| Crystal | Space group | Case | Method | Remark | Result |
|---|---|---|---|---|---|
| PtSiS | Pca2_1 | free holes | HSE06+SOC | - | thermoelectric power at 300 K and a carrier density of 1e+18 cm⁻³ 523 μV/K; thermoelectric power at 300 K and a carrier density of 1e+19 cm⁻³ 331 μV/K; thermoelectric power at 300 K and a carrier density of 1e+20 cm⁻³ 174 μV/K; thermoelectric power at 300 K and a carrier density of 1e+21 cm⁻³ 64 μV/K |
| TlC3H2S | P-1 | free holes | HSE06+SOC | - | thermoelectric power at 300 K and a carrier density of 1e+18 cm⁻³ 651 μV/K; thermoelectric power at 300 K and a carrier density of 1e+19 cm⁻³ 453 μV/K; thermoelectric power at 300 K and a carrier density of 1e+20 cm⁻³ 258 μV/K; thermoelectric power at 300 K and a carrier density of 1e+21 cm⁻³ 78 μV/K |
| bixbyite In2O3 | Ia-3 | electrons | HSE06+SOC | - | thermoelectric power at 300 K and a carrier density of 1e+18 cm⁻³ -301 μV/K; thermoelectric power at 300 K and a carrier density of 1e+19 cm⁻³ -126 μV/K; thermoelectric power at 300 K and a carrier density of 1e+20 cm⁻³ -33 μV/K |
| orthorhombic Pt3Si | - | electron carriers | r2SCAN+SOC | The undoped crystal's own electrons and holes change the coefficient by 10 μV/K or more up to 10²¹ per cm³ at 300 K, up to 10²¹ at 600 K and up to 10²¹ at 900 K, and the second set's often at heavier doping and lower temperature too. Those values, of which some even have their sign reversed, hang on the overlap, and on giving electrons and holes the same relaxation time | thermoelectric power at 300 K and a carrier density of 1e+18 cm⁻³ 4 μV/K; thermoelectric power at 300 K and a carrier density of 1e+19 cm⁻³ 4 μV/K; thermoelectric power at 300 K and a carrier density of 1e+20 cm⁻³ 2 μV/K; thermoelectric power at 300 K and a carrier density of 1e+21 cm⁻³ -11 μV/K |